## MgVGe (space group P4/nmm), at 6 GPa
r²SCAN results
change in volume: -5.306 %

## InAl2P2Sb (space group I-4m2), at 4 GPa
r²SCAN results
change in volume: -5.008 %

## tetragonal Li7O2Cl3 (space group #139), at p = 3 GPa
r²SCAN results
change in volume: -5.321 %

## Cd3HgZn2Te6 (space group P3m1), at 1 GPa
HSE06 results
change in volume: -2.256 %

## hexagonal CuIn (space group #194), at p = 10 GPa
r²SCAN results
change in volume: -9.029 %

## tetragonal GaHf2Sb3 (space group #115), at p = 3 GPa
r²SCAN results
change in volume: -2.793 %

## rhombohedral CoNi3Nb2 (space group #166), at p = 10 GPa
GGA-PBEsol results
change in volume: -3.741 %

## NiAs-type TiAs, at p = 6 GPa
r²SCAN results
change in volume: -4.350 %

## tetragonal Be4Na4AsP3 (space group #107), at p = 6 GPa
r²SCAN results
change in volume: -8.760 %

## tetragonal SNF (space group #114), at p = 1 GPa
r2SCAN+D3(BJ) results
change in volume: -5.302 %

## hexagonal HfTe2 (space group #186), at p = 4.5 GPa
r2SCAN+D3(BJ) results
change in volume: -11.54 %

## tetragonal Mg2Cd3SeTe4 (space group #119), at p = 2 GPa
r²SCAN results
change in volume: -4.347 %